crystal & symmetry & system & method & result \\
\hline
tetragonal lithium gold indium telluride (LiAuIn$_2$Te$_4$) & I$\bar{4}$, No. 82 & temperature: 300, mass of: Au, mass: 107.9 & Boltzmann equation in PET-MAD, on a structure that the potential relaxed and DFT didn't, with Au's mass set to 107.9 & mean width of the phonons, as a share of their frequency, at 300 K by the Boltzmann equation in a learned potential, with one element's mass changed 28.12 % \\
cubic Rb$_2$Si$_2$Te$_2$S$_3$ & P2$_1$3, No. 198 & temperature: 300, mass of: Rb, mass: 132.9 & Boltzmann equation in PET-MAD, on a structure that the potential relaxed and DFT didn't, with Rb's mass set to 132.9 & mean width of the phonons, as a share of their frequency, at 300 K by the Boltzmann equation in a learned potential, with one element's mass changed 12.66 % \\
GdCuO2 & R-3m & temperature: 300, mass of: Cu, mass: 197.0 & Boltzmann equation in PET-OMat, on a structure that the potential relaxed and DFT didn't, with Cu's mass set to 197 & mean width of the phonons, as a share of their frequency, at 300 K by the Boltzmann equation in a learned potential, with one element's mass changed 2.33 %; share of the lattice thermal conductivity that is tunnelling between modes at 300 K by the Boltzmann equation in a learned potential, with one element's mass changed 1.04 %; share of the heat-carrying phonons' scattering that is by four-phonon collisions at 300 K by the Boltzmann equation in a learned potential, with one element's mass changed 22.4 %; free path beyond which half of the heat is carried at 300 K by the Boltzmann equation in a learned potential, with one element's mass changed 68.4 nm \\
tetragonal zinc arsenide (Zn$_3$As$_2$) & I4$_1$/acd, No. 142 & temperature: 300, mass of: Zn, mass: 24.3 & Boltzmann equation in PET-MAD, on a structure that the potential relaxed and DFT didn't, with Zn's mass set to 24.3 & mean width of the phonons, as a share of their frequency, at 300 K by the Boltzmann equation in a learned potential, with one element's mass changed 19.01 % \\